Within PET-OMAD-S (machine-learned potential), the (11-20) surface plane of CaZrP2 in R3m (5.7 Å slab) is found to have a surface energy per unit area of 1.3 J/m2.

Within r²SCAN, the (001) surface plane of LaZrCu in Cmcm (7.4 Å slab) is found to have a surface energy per unit area of 1.3 J/m2.

The (10-10) surface plane of D019 WIr3 (19.0 Å slab) was studied in HSE (remark: doubtful: it includes the strain energy of another functional's geometry), where its surface energy per unit area equals 3.4 J/m2.

Within r2SCAN+D4, the (100) surface plane of LaBiO2Te in I4mm (8.1 Å slab) is found to have a surface energy per unit area of 0.9 J/m2.

Within PET-MAD-S 1.6 (machine-learned potential), the (110) surface plane of ScPt2In in P4/mmm (12.1 Å slab) is found to have a surface energy per unit area of 1.0 J/m2.

The (110) surface plane of Ca3Mg4La in P4/mmm (11.1 Å slab) was studied in r²SCAN, where its surface energy per unit area equals 0.7 J/m2.

Within r²SCAN, the (100) surface plane of Rb2NaZrOF5 in I4mm (9.2 Å slab) is found to have a surface energy per unit area of 0.4 J/m2.

The (11-20) surface plane of LaYBi2 in R-3m (11.3 Å slab) was studied in PET-OMat-S (machine-learned potential), where its surface energy per unit area equals 0.9 J/m2.

Within PET-OMAD-S (machine-learned potential), the (10-11) surface plane of Pd2AuSi4 in R-3m (10.0 Å slab) is found to have a surface energy per unit area of 1.0 J/m2.

Within GGA-PBEsol, the (010) surface plane of FeIr3Zn2 in Cmmm (19.0 Å slab) is found to have a surface energy per unit area of 2.4 J/m2.

Within HISS, the (100) surface plane of Ta2NbWRu2 in Cmmm (4.4 Å slab) (remark: doubtful: it includes the strain energy of another functional's geometry) is found to have a surface energy per unit area of 2.9 J/m2.

Within HSE, the (10-10) surface plane of YAgSn in P63mc (12.1 Å slab) (remark: doubtful: it includes the strain energy of another functional's geometry) is found to have a surface energy per unit area of 1.3 J/m2.